Calculated properties

aqueous-phase Si–Si bond scission in the SiH(SiH<sub>3</sub>)(OH)-SiH<sub>3</sub> cluster model of Si through acid hydrolysis by H<sub>3</sub>O⁺, 3 further explicit waters, etchant at 1 mol/L, associative path
functional: ωB97M-V/SMD//B3LYP-D4
remark: this method missed its lab check; a structure keeps a stray imaginary mode; probably too high, as the hydronium must stay beside the bond
free energy ΔG of the reaction intermediate referenced to infinitely separated reactants (adduct, 25 °C): 43.9 kJ/mol

SiFCH3(ads) → SiCH3(ads) + F(ads) on Si-terminated IrSi(011) (axes b < a < c)
functional: harmonic transition-state theory on optB88-vdW//rev-vdW-DF2
remark: the same calculation in rev-vdW-DF2 missed its lab check on barriers
log10 of the forward rate coefficient in s⁻¹ at 200 °C: 7.1
log10 of the forward rate coefficient in s⁻¹ at 300 °C: 8.1
log10 of the forward rate coefficient in s⁻¹ at 400 °C: 8.8
log₁₀(k_−1/s⁻¹), reverse step, per site with θ = 1 for each reacting adsorbate, T = 300 °C: 8.3

amorphous Ga-Zn mixed oxide with a molar Ga-to-Zn ratio of 2:1, O atom (neighbours Ga at 1.85 Å (which has 4 O), Ga at 1.86 Å (4 O), Ga at 1.93 Å (3 O); 3.13 Å from the defect) at an O vacancy (charge 0; the missing O was bonded to 3 Ga; nearest metals Ga at 1.4 Å, Ga at 1.6 Å, Ga at 2.3 Å, Ga at 3.4 Å and Zn at 3.4 Å)
functional: LAK ΔSCF on r2SCAN geometries
remark: not checked against measurements; a learned potential made the glass
O 1s chemical shift in binding energy, referenced to the average of all O sites in the defect-free film: 0.27 eV

isolated Al<sub>2</sub>O<sub>3</sub>(010) slab of 12 cation layers built from the θ phase (C2/m), indexed on a 11.8 × 2.9 × 5.6 Å cell, bare
functional: r2SCAN+rVV10
remark: not checked against measurements
mean cation Bader charge Q<sub>B</sub> in cation layer 1 from the higher-vacuum-level side: 2.48 e
mean cation Bader charge Q<sub>B</sub> in cation layer 2 from the higher-vacuum-level side: 2.49 e
mean cation Bader charge Q<sub>B</sub> in cation layer 3 from the higher-vacuum-level side: 2.51 e
mean cation Bader charge Q<sub>B</sub> in cation layer 4 from the higher-vacuum-level side: 2.50 e
mean cation Bader charge Q<sub>B</sub> in cation layer 5 from the higher-vacuum-level side: 2.50 e
mean cation Bader charge Q<sub>B</sub> in cation layer 6 from the higher-vacuum-level side: 2.50 e

carborundum in P6<sub>3</sub>mc, inversion domain boundary of Holt's type on (10-10), after sliding sideways from the ideal structure, repeated every 30 Å
functional: TASK on r2SCAN geometries
remark: not checked against measurements; a shift away from the gap comes only from the repetition
calculated band-gap shrinkage: 0.760 eV
valence-band offset relative to the perfect crystal (positive when the edge is higher): 0.768 eV
conduction-band-edge shift with respect to the defect-free crystal, ΔE<sub>CBM</sub>: 0.007 eV

amorphous In-Ga-Zn oxide (In:Ga:Zn = 4:2:3), O atom (bonded to 2 In and 1 Zn; 3.82 Å from the defect) at interstitial H (charge -1; as a hydroxyl; nearest metals Zn at 2.3 Å, Ga at 2.3 Å, Zn at 2.6 Å, Zn at 2.7 Å and In at 2.7 Å)
functional: DFT-r2SCAN
remark: not checked against measurements; a learned potential made the glass; metals trap two of the electrons, and in HSE06 such forms are almost never as stable as charge +1; without the cell's charged background, about 0.2 eV higher per unit of positive charge; with the core hole its sign may differ
initial-state oxygen 1s core-electron binding energy minus its mean value in the film without defects: -0.01 eV
initial-state O 1s core-level shift (CLS) from the same atom's binding energy in the pristine structure: -0.16 eV

rutile TiO<sub>2</sub>, (101) film clamped to the lattice of RuO2, space group P21/c, the ideal rutile cell's axes
functional: DFT (LDA)
remark: not checked against measurements
cell parameter a: 4.580 Å
b-axis length: 4.430 Å
c-axis length: 2.930 Å
V/Z: 29.72 Å^3
maximum angular distortion of the unit cell from 90°: 1.0 degrees

initially bare wurtzite ZnO(10-10), after adsorbing 0.7 HCl per nm², reaction HCl(g) → HCl(surface, split or whole), 1.34 nm² cell
functional: (RPA+rSE)@PBEsol//r2SCAN+rVV10
remark: not checked against measurements
mean reaction energy between zero coverage and this coverage: -2.01 eV

aqueous cleavage of the Si-N bond of Si(OH)2-NH in the ring Si(OH)2NH(SiH2NH)3 (a cluster model of silicon nitride) by water, 3 further explicit waters, in pure water, associative path
functional: LC-ωPBE-D3(BJ)/SMD//B3LYP-D4
remark: this method missed its lab check
relative Gibbs energy of the post-reaction complex (25 °C, separated reactants as zero): -8.7 kJ/mol

aqueous cleavage of the Si-Si bond of Si(BH3⁻)(SiH3)(OH)-SiH3 (a cluster model of silicon with boron) by HF, 3 further explicit waters, etchant at 1 mol/L, direct path with no adduct
functional: ωB97M-V/C-PCM//B3LYP-D4
remark: this method missed its lab check; the change with temperature is unreliable
log10 of the Eyring rate constant per bond (s⁻¹) at 80 °C and 1 M etchant: -4.0

interstitial O in amorphous In-Ga-Zn-O with an In:Ga:Zn atomic ratio of 2:1:2, at a site where it rests at charge 0 as a peroxide ion, with O bonded to Zn at 1.99 Å, Zn at 1.99 Å, and O bonded to Zn at 1.96 Å, In at 2.24 Å, Fermi level at the conduction band minimum, against ½O2
functional: HISS
remark: a learned potential made the glass; not checked against measurements, and a related check on crystals missed; a single hole may be bound too weakly; one site in one model; a lower form of another sort isn't counted
formation energy of the defect in the -1 charge state: 0.13 eV

methylated a-SiO<sub>2</sub> representing SiOCH, with surface densities of 2.8 nm⁻² for Si-CH<sub>3</sub> and 1.4 nm⁻² for OH, reaction O-H* + RuCp2 → O-Ru(C5H5)* + CpH (RuCp2 = bis(cyclopentadienyl)ruthenium) at a full inhibitor layer of bis(dimethylamino)dimethylsilane (bound by SiMe2(NMe2)2 + H* → SiC4H12N* + C2H7N; 0.7 per nm²), 1.45 nm² cell, gas at 10 Pa
functional: transition-state theory on optB88-vdW//r2SCAN+rVV10
remark: not checked against measurements; one patch of a glass that a learned potential made; the slab may have a lower form; with estimated vibrations
activation energy of the reaction from the adsorbed state, from the local Arrhenius slope at 250 °C: 2.21 eV
log10 of the surface reaction rate constant relative to the adsorbed state, k in s⁻¹, T = 250 °C: -9.3
log10 of the reverse rate constant in s⁻¹ at 250 °C: 6.8
Arrhenius activation energy for product desorption into the gas phase at 250 °C: 1.44 eV
log10[k<sub>des</sub>(product) (s⁻¹)] at 250 °C: 4.7
log10 of the probability of reaction per gas-surface collision at 250 °C: -21.0